First-principles data

When the reaction O-H* + SiMe3(NMe2) → O-SiMe3* + HNMe2 (SiMe3(NMe2) = (dimethylamino)trimethylsilane) on hydroxylated h-La2O3(0001) with 10.0 OH nm⁻² (surface cell area 1.20 nm², p = 10 Pa) is calculated with transition-state theory on HSE06-D3(BJ)//r2SCAN+rVV10 (remark: r2SCAN+rVV10 missed its lab check on sticking probabilities; the slab has a lower form; the surface has many forms, and lower ones may exist), the activation energy of the reaction from the adsorbed state, from the local Arrhenius slope at 250 °C is 0.96 eV, the log10 of the forward rate constant from the adsorbed state (s⁻¹) at 250 °C is 1.5, the log10 kr (reverse reaction, kr in s⁻¹) at 250 °C is -9.0 and the decadic logarithm of the reaction probability per incident molecule at 250 °C is -8.3.
When the reaction Mo(NMe2)4 → C8H23MoN4* + H* (by C-H scission; Mo(NMe2)4 = tetrakis(dimethylamido)molybdenum) at a full inhibitor layer of butanethiol (bound by BuSH → C4H9S* + ½ H2; 5.9 per nm²) on clean Mo(110) (surface cell area 1.54 nm², p = 10 Pa) is calculated with transition-state theory on rev-vdW-DF2//r2SCAN+rVV10 (remark: not checked against measurements; a structure isn't fully relaxed; from a constrained structure, not a true saddle; its electronic state is in doubt; the inhibitors move aside, over an unknown barrier; with estimated vibrations), the activation energy of the reaction from the adsorbed state, from the local Arrhenius slope at 250 °C is 7.00 eV, the log10 of the forward rate constant from the adsorbed state (s⁻¹) at 250 °C is -58.1 and the decadic logarithm of the reaction probability per incident molecule at 250 °C is -73.8.
When the reaction O-H* + Hf(NEtMe)4 → O-Hf(NEtMe)3* + HNEtMe (Hf(NEtMe)4 = tetrakis(ethylmethylamido)hafnium) at a full inhibitor layer of butanethiol (bound by BuSH + OH* → C4H9S* + H2O; 3.3 per nm²), less one molecule per cell, on OH-terminated amorphous HfO2 (6.7 OH nm⁻²) (surface cell area 1.19 nm², p = 10 Pa) is calculated with transition-state theory on ωB97M-V//r2SCAN+rVV10 (remark: not checked against measurements; one patch of a glass that a learned potential made; with estimated vibrations), the activation energy of the reaction from the adsorbed state, from the local Arrhenius slope at 250 °C is 0.11 eV, the log10 of the forward rate constant from the adsorbed state (s⁻¹) at 250 °C is 9.9, the log10 kr (reverse reaction, kr in s⁻¹) at 250 °C is 5.1, the kB T² d ln k_des/dT for the gaseous product at 250 °C is 0.31 eV, the common logarithm of k_des in s⁻¹ for the volatile product at 250 °C is 11.9 and the decadic logarithm of the reaction probability per incident molecule at 250 °C is 0.0.
When the reaction Hf(NMe2)4 → C8H23HfN4* + H* (by C-H scission; Hf(NMe2)4 = tetrakis(dimethylamido)hafnium) at a full inhibitor layer of butanal (bound by butanal → C4H7O* + ½ H2; 3.8 per nm²), less one molecule per cell, on clean Ru(0001) (surface cell area 1.57 nm², p = 10 Pa) is calculated with transition-state theory on optB88-vdW//r2SCAN+rVV10 (remark: not checked against measurements; with estimated vibrations), the activation energy of the reaction from the adsorbed state, from the local Arrhenius slope at 250 °C is 0.47 eV, the log10 of the forward rate constant from the adsorbed state (s⁻¹) at 250 °C is 8.5, the log10 kr (reverse reaction, kr in s⁻¹) at 250 °C is 7.8 and the decadic logarithm of the reaction probability per incident molecule at 250 °C is -5.7.
When the reaction Mo(CO)6 → Mo(CO)5* + CO at a full inhibitor layer of (dimethylamino)trimethylsilane (bound by SiMe3(NMe2) + H* → SiC3H9* + C2H7N; 2.7 per nm²), less one molecule per cell, on OH-terminated amorphous Al2O3 (7.2 OH nm⁻²) (surface cell area 1.11 nm², p = 10 Pa) is calculated with transition-state theory on r2SCAN+rVV10 (remark: not checked against measurements; one patch of a glass that a learned potential made; the slab has a lower form; with estimated vibrations), the activation energy of the reaction from the adsorbed state, from the local Arrhenius slope at 250 °C is 1.27 eV, the log10(A / s⁻¹) for the reaction from the adsorbed state at 250 °C is 11.4, the log10 of the forward rate constant from the adsorbed state (s⁻¹) at 250 °C is -0.9, the log10 kr (reverse reaction, kr in s⁻¹) at 250 °C is 4.4 and the decadic logarithm of the reaction probability per incident molecule at 250 °C is -11.7.
We ran transition-state theory on HSE06-D3(BJ)//r2SCAN+rVV10 on the reaction NH2* + tBuCOOH → O2CtBu* + NH3 (tBuCOOH = pivalic acid) on a-Si3N4 with an areal density of 4.3 per nm² for NH2 and 4.3 per nm² for NH (surface cell area 1.16 nm², p = 10 Pa) (remark: r2SCAN+rVV10 missed its lab check on sticking probabilities; its edge-sharing tetrahedra may be unusually reactive; one patch of a glass that a learned potential made; the slab has a lower form) and found that its activation energy of the reaction from the adsorbed state, from the local Arrhenius slope at 250 °C is 0.89 eV, its log10 of the forward rate constant from the adsorbed state (s⁻¹) at 250 °C is 4.6, its log10 kr (reverse reaction, kr in s⁻¹) at 250 °C is 5.9 and its decadic logarithm of the reaction probability per incident molecule at 250 °C is -3.4.
We ran transition-state theory on ωB97M-V//r2SCAN+rVV10 on the reaction Ru(C5H5)* + H2 → RuH* + CpH on methylated amorphous SiO2 (a model of SiOCH), with 2.8 Si-CH3 and 1.4 OH per nm², carrying the product of O-H* + RuCp2 → O-Ru(C5H5)* + CpH (surface cell area 1.45 nm², p = 10 Pa) (remark: not checked against measurements; a lower path may exist; a spin crossing wasn't calculated; its electronic state is in doubt; one patch of a glass that a learned potential made; the slab may have a lower form; with estimated vibrations) and found that its activation energy of the reaction from the adsorbed state, from the local Arrhenius slope at 250 °C is 1.69 eV, its log10 of the forward rate constant from the adsorbed state (s⁻¹) at 250 °C is -3.1, its log10 kr (reverse reaction, kr in s⁻¹) at 250 °C is 3.3 and its log10 of the gross forward rate per site in s⁻¹ at 250 °C, not corrected for the reverse reaction is -9.8.
When the reaction HfCl4 → HfCl3* + Cl* on OH-terminated amorphous InGaZnO4 (6.9 OH nm⁻²) (surface cell area 1.16 nm², p = 10 Pa) is calculated with transition-state theory on r2SCAN+rVV10 (remark: this method missed its lab check on sticking probabilities; a lower path may exist; an unconfirmed saddle; includes a rearrangement of the surface; one patch of a glass that a learned potential made; other bonds change too; the adsorbed molecule has a nearly broken bond; the slab has a lower form; with estimated vibrations), the activation energy of the reaction from the adsorbed state, from the local Arrhenius slope at 250 °C is 1.44 eV, the log10(A / s⁻¹) for the reaction from the adsorbed state at 250 °C is 12.8, the log10 of the forward rate constant from the adsorbed state (s⁻¹) at 250 °C is -1.1 and the log10 of the gross forward rate per site in s⁻¹ at 250 °C, not corrected for the reverse reaction is -1.1.
We ran transition-state theory on r2SCAN+rVV10 on the reaction O-H* + HfCl4 → O-HfCl3* + HCl at a full inhibitor layer of aniline (bound by aniline + OH* → C6H6N* + H2O; 4.2 per nm²), less one molecule per cell, on Cu2O(100) with 5.6 bridging OH per nm² (a model of copper's native oxide) (1.43 nm² cell, gas at 10 Pa) (remark: not checked against measurements; with estimated vibrations) and found that its activation energy of the reaction from the adsorbed state, from the local Arrhenius slope at 250 °C is 0.83 eV, its log10(A / s⁻¹) for the reaction from the adsorbed state at 250 °C is 13.1, its log10 of the forward rate constant from the adsorbed state (s⁻¹) at 250 °C is 5.1, its log10 kr (reverse reaction, kr in s⁻¹) at 250 °C is 11.1 and its decadic logarithm of the reaction probability per incident molecule at 250 °C is 0.0.
When the reaction O-H* + Ru(EtCp)2 → O-Ru(EtCp)* + EtCpH (Ru(EtCp)2 = bis(ethylcyclopentadienyl)ruthenium) at a full inhibitor layer of 3-hexyne (bound by hexyne + H* → C6H11*; 3.0 per nm²), less one molecule per cell, on hydroxylated m-ZrO2(-111) with 4.5 × 10¹⁴ bridging OH/cm² (surface cell area 1.33 nm², p = 10 Pa) is calculated with transition-state theory on optB88-vdW//r2SCAN+rVV10 (remark: not checked against measurements; the reference layer relaxed to a lower form; with estimated vibrations), the activation energy of the reaction from the adsorbed state, from the local Arrhenius slope at 250 °C is 1.80 eV, the log10 of the forward rate constant from the adsorbed state (s⁻¹) at 250 °C is -4.8, the log10 kr (reverse reaction, kr in s⁻¹) at 250 °C is 12.6, the kB T² d ln k_des/dT for the gaseous product at 250 °C is 1.06 eV, the common logarithm of k_des in s⁻¹ for the volatile product at 250 °C is 9.8 and the decadic logarithm of the reaction probability per incident molecule at 250 °C is -17.7.
We ran transition-state theory on r2SCAN+rVV10 on the reaction O-H* + Ru(EtCp)2 → O-Ru(EtCp)* + EtCpH (Ru(EtCp)2 = bis(ethylcyclopentadienyl)ruthenium) at a full inhibitor layer of trimethoxy(propyl)silane (bound by Si(nPr)(OMe)3 + H* → SiC5H13O2* + CH4O; 1.6 per nm²) on amorphous Ta2O5 with 4.7 OH per nm² (1.27 nm² cell, gas at 10 Pa) (remark: not checked against measurements; an unconfirmed saddle; one patch of a glass that a learned potential made; the slab has a lower form; with estimated vibrations) and found that its activation energy of the reaction from the adsorbed state, from the local Arrhenius slope at 250 °C is 1.71 eV, its log10(A / s⁻¹) for the reaction from the adsorbed state at 250 °C is 12.9, its log10 of the forward rate constant from the adsorbed state (s⁻¹) at 250 °C is -3.6 and its decadic logarithm of the reaction probability per incident molecule at 250 °C is -15.2.
When the reaction [C2H3O2]* + Ru(tmm)(CO)3 → [C2H3O2]Ru(tmm)(CO)2* + CO (Ru(tmm)(CO)3 = tricarbonyl(trimethylenemethane)ruthenium) at a full inhibitor layer of acetic acid (bound by AcOH → C2H3O2* + ½ H2; 5.6 per nm²), less one molecule per cell, on bare TiN(100) surface (surface cell area 1.78 nm², p = 10 Pa) is calculated with transition-state theory on r2SCAN+rVV10 (remark: not checked against measurements; an upper limit; from a constrained structure, not a true saddle; other bonds change too; the true top may be higher; with estimated vibrations), the activation energy of the reaction from the adsorbed state, from the local Arrhenius slope at 250 °C is 1.96 eV, the log10(A / s⁻¹) for the reaction from the adsorbed state at 250 °C is 13.1, the log10 of the forward rate constant from the adsorbed state (s⁻¹) at 250 °C is -5.8 and the decadic logarithm of the reaction probability per incident molecule at 250 °C is -13.1.
When the reaction SiH3Me → SiH2Me* + H* (SiH3Me = methylsilane) on Si0.5Ge0.5(100)-p(2×2) (bare surface, buckled dimers) (surface cell area 1.22 nm², p = 10 Pa) is calculated with transition-state theory on r2SCAN+rVV10 (remark: this method missed its lab check on sticking probabilities; a lower path may exist; one random arrangement of the alloy), the activation energy of the reaction from the adsorbed state, from the local Arrhenius slope at 250 °C is 0.42 eV, the log10(A / s⁻¹) for the reaction from the adsorbed state at 250 °C is 12.7, the log10 of the forward rate constant from the adsorbed state (s⁻¹) at 250 °C is 8.7, the log10 kr (reverse reaction, kr in s⁻¹) at 250 °C is -4.2 and the log10 of the gross forward rate per site in s⁻¹ at 250 °C, not corrected for the reverse reaction is 2.6.
When the reaction Hf(NMe2)4 → C8H23HfN4* + H* (by C-H scission; Hf(NMe2)4 = tetrakis(dimethylamido)hafnium) at a full inhibitor layer of 3-hexyne (bound by hexyne → C6H9* + ½ H2; 2.7 per nm²), less one molecule per cell, on clean Cu(111) (surface cell area 1.48 nm², p = 10 Pa) is calculated with transition-state theory on optB88-vdW//r2SCAN+rVV10 (remark: not checked against measurements; an unconfirmed saddle; the inhibitors move aside, over an unknown barrier; with estimated vibrations), the activation energy of the reaction from the adsorbed state, from the local Arrhenius slope at 250 °C is 1.08 eV, the log10 of the forward rate constant from the adsorbed state (s⁻¹) at 250 °C is -0.5, the log10 kr (reverse reaction, kr in s⁻¹) at 250 °C is 11.5 and the decadic logarithm of the reaction probability per incident molecule at 250 °C is -10.3.
We ran transition-state theory on rev-vdW-DF2//r2SCAN+rVV10 on the reaction [C2H3O2]* + MoO2Cl2 → Cl* + [C2H3O2]MoO2Cl* at a full inhibitor layer of acetic acid (bound by AcOH → C2H3O2* + ½ H2; 7.4 per nm²), less one molecule per cell, on bare W(110) (1.48 nm² cell, gas at 10 Pa) (remark: not checked against measurements; from a constrained structure, not a true saddle; with estimated vibrations) and found that its activation energy of the reaction from the adsorbed state, from the local Arrhenius slope at 400 °C is 1.26 eV, its log10 of the forward rate constant from the adsorbed state (s⁻¹) at 400 °C is 3.8, its log10 kr (reverse reaction, kr in s⁻¹) at 400 °C is 10.5 and its log10 of the gross forward rate per site in s⁻¹ at 400 °C, not corrected for the reverse reaction is -3.9.
We ran transition-state theory on optB88-vdW//r2SCAN+rVV10 on the reaction O-H* + Hf(NO3)4 → O-Hf(NO3)3* + HNO3 on OH-terminated amorphous TiO2 (4.1 OH nm⁻²) (surface cell area 1.46 nm², p = 10 Pa) (remark: r2SCAN+rVV10 missed its lab check on sticking probabilities; one patch of a glass that a learned potential made) and found that its activation energy of the reaction from the adsorbed state, from the local Arrhenius slope at 250 °C is 0.71 eV, its log10 of the forward rate constant from the adsorbed state (s⁻¹) at 250 °C is 6.6, its log10 kr (reverse reaction, kr in s⁻¹) at 250 °C is 11.8 and its decadic logarithm of the reaction probability per incident molecule at 250 °C is -0.1.